Calculations on an O atom (bonded to 1 In, 1 Ga and 1 Zn; 3.23 Å from the defect) at an O vacancy (charge +2; the missing O was bonded to 4 Zn; nearest metals Zn at 2.2 Å, Zn at 2.3 Å, Zn at 2.5 Å, Zn at 2.6 Å and Zn at 2.7 Å) in a-InGaZnO (In:Ga:Zn = 1:3:6) with DFT (r2SCAN) (remark: such values missed their lab check; a learned potential made the glass) yield a ¹⁷O C_Q of 4.33 MHz and a η (EFG) of 0.77.
With HSE06 on r2SCAN geometries, we obtain for an O atom (bonded to 1 Ga and 2 Zn; 3.86 Å from the defect) at an O vacancy holding two H (charge +2; as one H on metal and a hydroxyl; the missing O was bonded to 2 In and 1 Ga; nearest metals Ga at 1.7 Å, In at 2.0 Å, In at 2.4 Å, Ga at 3.3 Å and Zn at 3.8 Å) in low-density amorphous InGaZnO4 (4.75 g/cm³) (remark: such values missed their lab check; a learned potential made the glass) a ¹⁷O C_Q of 5.63 MHz.
With r2SCAN with semicore states, we obtain for an O atom (bonded to 3 In and 1 Ga at 1.84 to 2.57 Å) in a-InGaZnO (In:Ga:Zn = 2:2:1) (defect-free, quenched sample 1) (remark: such values missed their lab check; a learned potential made the glass) a ¹⁷O C_Q of 4.08 MHz.
Calculations on an O atom (bonded to 2 In and 1 Ga; 2.69 Å from the defect) at an O vacancy (charge 0; the missing O was bonded to 1 Ga and 2 Zn; nearest metals Ga at 1.6 Å, Zn at 1.7 Å, Zn at 1.8 Å, In at 3.0 Å and Ga at 3.4 Å) in amorphous In-Ga-Zn oxide (In:Ga:Zn = 5:1:3) with DFT (r2SCAN) (remark: such values missed their lab check; a learned potential made the glass) yield a ¹⁷O C_Q of 4.70 MHz and a η (EFG) of 0.33.
Calculations on an O atom (bonded to 1 In, 1 Ga and 1 Zn; 3.20 Å from the defect) at interstitial H (charge -1; as a hydroxyl; nearest metals Ga at 2.4 Å, Ga at 2.5 Å, Zn at 2.6 Å, Zn at 2.7 Å and In at 2.8 Å) in amorphous In-Ga-Zn oxide (In:Ga:Zn = 1:3:2) with DFT (r2SCAN) (remark: such values missed their lab check; a learned potential made the glass; metals trap two of the electrons, and in HSE06 such forms are almost never as stable as charge +1) yield a ¹⁷O C_Q of 3.17 MHz and a η (EFG) of 0.30.
Calculations on an O atom (of a hydroxyl; neighbours Zn at 1.93 Å (which has 4 O), Zn at 2.07 Å (4 O), In at 2.43 Å (5 O); H at 0.979 Å; 0.98 Å from the defect) at interstitial H (charge +1; as a hydroxyl; nearest metals Zn at 2.4 Å, Zn at 2.5 Å, In at 2.8 Å, Ga at 3.0 Å and In at 3.1 Å) in a-InGaZnO (In:Ga:Zn = 2:1:2) with DFT (r2SCAN) (remark: such values missed their lab check; a learned potential made the glass; the sign means little, as η is near 1) yield a ¹⁷O C_Q of -5.18 MHz and a η (EFG) of 0.91.
With DFT (r2SCAN), we obtain for an O atom (bonded to 3 In; 3.53 Å from the defect) at interstitial H (charge +1; as a hydroxyl; nearest metals Ga at 2.4 Å, In at 2.6 Å, In at 2.9 Å, In at 2.9 Å and In at 3.1 Å) in a-InGaZnO (In:Ga:Zn = 3:2:1) (remark: such values missed their lab check; a learned potential made the glass; includes a lasting rearrangement of the glass) a ¹⁷O C_Q of 4.95 MHz and a η (EFG) of 0.16.
Calculations on an O atom (bonded to 2 In and 1 Ga; 3.90 Å from the defect) at an O vacancy holding two H (charge +2; as one H on metal and a hydroxyl; the missing O was bonded to 1 In and 2 Ga; nearest metals In at 1.8 Å, Ga at 1.8 Å, Ga at 2.7 Å, Ga at 2.9 Å and Ga at 3.5 Å) in amorphous indium-gallium oxide (3:1 In:Ga) with HSE06 on r2SCAN geometries (remark: such values missed their lab check; a learned potential made the glass) yield a ¹⁷O C_Q of 4.25 MHz.
Calculations on an O atom (bonded to 1 In and 3 Zn; 3.52 Å from the defect) at interstitial H (charge -1; as H on metal; nearest metals In at 1.9 Å, In at 1.9 Å, In at 3.1 Å, Zn at 3.1 Å and Zn at 3.2 Å) in amorphous indium-zinc oxide (1:2 In:Zn) with LAK on r2SCAN geometries (remark: such values missed their lab check; a learned potential made the glass; usually not the lowest form at this charge) yield a ¹⁷O C_Q of -1.47 MHz.
Calculations on an O atom (of a hydroxyl; neighbours Ga at 1.90 Å (which has 5 O), Zn at 1.96 Å (4 O); H at 0.981 Å; 0.98 Å from the defect) at interstitial H (charge -1; as a hydroxyl; nearest metals Zn at 2.4 Å, Ga at 2.5 Å, Zn at 3.0 Å, In at 3.2 Å and Ga at 3.3 Å) in amorphous In-Ga-Zn oxide (In:Ga:Zn = 4:2:3) with DFT (r2SCAN) (remark: such values missed their lab check; a learned potential made the glass; it may ionize in a larger cell; metals trap two of the electrons, and in HSE06 such forms are almost never as stable as charge +1; includes a lasting rearrangement of the glass) yield a ¹⁷O C_Q of 7.10 MHz and a η (EFG) of 0.72.
Calculations on an O atom (bonded to 2 In and 1 Ga; 2.73 Å from the defect) at interstitial H (charge -1; as H on metal; nearest metals In at 1.9 Å, In at 2.0 Å, Ga at 2.6 Å, In at 2.9 Å and Ga at 3.4 Å) in amorphous In-Ga oxide (In:Ga = 1:1) with HSE06 on r2SCAN geometries (remark: such values missed their lab check; a learned potential made the glass; usually not the lowest form at this charge; includes a lasting rearrangement of the glass) yield a ¹⁷O C_Q of 4.50 MHz.
With HSE06 on r2SCAN geometries, we obtain for an O atom (bonded to 2 In, 1 Ga and 1 Zn at 1.92 to 2.27 Å) in a-InGaZnO (In:Ga:Zn = 2:1:1) (defect-free, quenched sample 1) (remark: such values missed their lab check; a learned potential made the glass) a ¹⁷O C_Q of -2.88 MHz.
Calculations on an O atom (bonded to 1 In and 2 Zn at 1.92 to 2.05 Å) in a-InGaZnO (In:Ga:Zn = 3:1:2) (defect-free, quenched sample 1) with LAK on r2SCAN geometries (remark: such values missed their lab check; a learned potential made the glass) yield a ¹⁷O C_Q of 4.18 MHz.
With DFT (r2SCAN), we obtain for an O atom (bonded to 3 In at 2.07 to 2.11 Å) in a-InGaZnO (In:Ga:Zn = 4:1:1) (defect-free, quenched sample 1) (remark: such values missed their lab check; a learned potential made the glass) a ¹⁷O C_Q of 5.06 MHz and a η (EFG) of 0.29.
With r2SCAN with semicore states, we obtain for an O atom (bonded to 4 In at 2.13 to 2.31 Å) in amorphous indium-gallium oxide (2:1 In:Ga) (defect-free, quenched sample 1) (remark: such values missed their lab check; a learned potential made the glass) a ¹⁷O C_Q of -2.73 MHz.
Calculations on an O atom (bonded to 1 In and 3 Zn; 2.80 Å from the defect) at an O vacancy holding two H (charge 0; as two H on metals; the missing O was bonded to 4 Zn; nearest metals Zn at 1.9 Å, Zn at 2.0 Å, Zn at 2.1 Å, Zn at 2.1 Å and Zn at 3.7 Å) in a-InGaZnO (In:Ga:Zn = 1:1:4) with DFT (r2SCAN) (remark: such values missed their lab check; a learned potential made the glass; includes a lasting rearrangement of the glass) yield a ¹⁷O C_Q of -1.44 MHz and a η (EFG) of 0.77.